Computed values

- LiYBr4 (space group C2/m): HSE06+D3 theoretical bandgap 4.32 eV
- hexagonal HfPtZn4 (space group P6/mmm, #191): MACE-MPA-0 (machine-learned potential) frequency of the lowest Γ-point optical mode (negative values denote imaginary frequencies) 60.96 cm^-1
- rhombohedral Cs4ZnSb2 (space group R-3m, #166): PBEsol (remark: without LO-TO splitting) highest optical phonon frequency at Γ 276 cm^-1
- trigonal CdBiAs (space group P3m1, #156): r²SCAN+SOC cell volume per atom 26.6 Å3/atom
- rhombohedral Sn2AlTaO6 (space group R-3, #148): r2SCAN m_h* (harmonic average over directions) 0.440 m_0
- trigonal PbPtWO6 (space group P312, #149): HSE06 theoretical bandgap 2.94 eV
- triclinic Cd2MgZn3Te6 (space group P1, #1): TASK m_e* 0.16 m_0
- monoclinic InGa5Te3Se3 (space group Cm, #8): r²SCAN+D3(BJ) m_e* 0.27 m_0
- LaNi4Si (space group Cmmm): PBEsol formation energy from the elements -0.56 eV per atom
- tetragonal V2Te (space group P4/nmm, #129): r²SCAN+D3(BJ) (remark: without LO-TO splitting) highest optical phonon frequency at Γ 314 cm^-1
- tetragonal Y2ScInN4 (space group P4/mmm, #123), -1.5% biaxial strain parallel to (001), zero out-of-plane strain: M06-2X theoretical bandgap 4.19 eV
- cubic Fr2AgGaF6 (space group Fm-3m, #225), +1.5% biaxial strain parallel to (111), zero out-of-plane strain: HSE06 average distance from each atom to its closest neighbor 2.251 Å, smallest first-neighbour distance of fluorine 1.924 Å, largest F–ligand distance in the first coordination shell 1.924 Å